## tetragonal Ag1 Cd1 Cu1 Ge1 Se4 (I-4, no. 82), Ga at the Cd position (Ga_{Cd}), site fraction 1/4
r2SCAN+rVV10+SOC results
remark: doubtful: it includes the strain energy of another functional's geometry
substitution energy E_sub: 0.7 eV